transition-state theory on r²SCAN+rVV10 gives the reaction Si-O + NH3 → Si-NH2 + H-O of one molecule with one Si-O bond in amorphous SiO2 (at one 1.65 Å bond picked for a low transition state and for a low product, with the attacked Si bonded to 4 O, and the leaving O to 2 Si at an angle of 157° to the bond) (remark: not checked against measurements; a learned potential made the glass; may be several orders of magnitude too high; no tunnelling or back reaction) a log10 of the rate constant in s⁻¹ (once the molecule is beside the bond, 25 °C) of 4.8 and a log10 of the rate per bond in s⁻¹ (in equilibrium with the gas at 1 bar, 25 °C) of -0.2.